{"formula": "rhombohedral LaAlO3(11-20) deposited on SrTiO3(110), lattice match 2", "xc": "r2SCAN+rVV10", "work of separation [J/m²]": 3.44, "shortest distance across [Å]": 1.90, "interface dipole [eV]": 0.00460}
{"formula": "P-62m Pt2Ge(11-21) on F-43m ScPtSb(110)", "xc": "r2SCAN+rVV10", "remark": "this method failed a lab check: work of separation", "work of separation [J/m²]": 2.38}
{"formula": "AuBr(001) deposited on SrIn2P2(0001)", "xc": "r2SCAN+rVV10", "work of separation [J/m²]": 0.262, "shortest distance across [Å]": 2.83, "interface dipole [eV]": 0.0291}
{"formula": "P63/m Nb3Te4(10-10) on Pnma ScAlO3(001)", "xc": "r2SCAN+rVV10", "remark": "this method failed a lab check: work of separation", "work of separation [J/m²]": 1.22}